Calculated properties

wurtzite GaN (P63mc), As on N's site next to a vacancy of N, charge +1 by DFT (r2SCAN) (remark: such values missed their lab check, which had only other elements) => defect-induced change in the 2p binding energy of one gallium atom 1.3 Å from the center of the defect (initial-state model, relative to the perfect crystal) 0.90 eV, mean initial-state Ga 2p binding energy shift of 2 atoms at 2.6 Å from the defect centre, relative to the pristine crystal 1.17 eV, mean initial-state Ga 2p binding energy shift of 2 atoms at 2.8 Å from the defect centre, relative to the pristine crystal 0.44 eV, defect-induced change in the 2p binding energy of one gallium atom 3.3 Å from the center of the defect (initial-state model, relative to the perfect crystal) 0.79 eV, defect-induced change in the 2p binding energy of one gallium atom 3.7 Å from the center of the defect (initial-state model, relative to the perfect crystal) 0.40 eV